Computed values

compound & case & functional & B-O distance in the transition state (breaking bond) [Å] & magnitude of the transition state's imaginary frequency (rigid slab) [cm-1] & net Bader charge on the adsorbate in the transition state [e] & zero-point correction to the forward barrier [eV] \\
\hline
splitting of BHOH* into co-products BH* and OH* on the (0001) face of ruthenium & - & rev-vdW-DF2 & 2.27 & 249 & -0.42 & -0.03 \\
loss of one O atom from adsorbed OBO to the Mo(321) surface, leaving BO* and O* & - & rev-vdW-DF2 & 2.13 & 274 & -1.73 & -0.05 \\
surface reaction BHOC(CH$_3$)(CHC(CH$_3$)(O))_ads → acac_ads + BH_ads on Rh(111) & acac: acetylacetonate & rev-vdW-DF2 & 2.08 & 201 & -0.42 & -0.06 \\
B–O bond cleavage in adsorbed BO, leaving B* and O*, on IrAl(110) with mixed Al/Ir termination & - & rev-vdW-DF2 & 2.01 & 335 & -1.05 & -0.06 \\
BH$_2$OCH(CH$_2$N(CH$_3$)$_2$)(CH$_3$)* → dmap* + BH$_2$* on Ni(111) & dmap: 1-dimethylamino-2-propoxide & rev-vdW-DF2 & 2.06 & 304 & -0.49 & -0.01 \\
B–O bond scission in BO* to give B* and O* on Al-terminated γ-TiAl(110) & - & rev-vdW-DF2 & 2.16 & 157 & -3.09 & -0.04 \\
the reaction BO* → B* + O* on Al/Rh-terminated RhAl(110) & - & rev-vdW-DF2 & 2.03 & 329 & -1.23 & -0.04 \\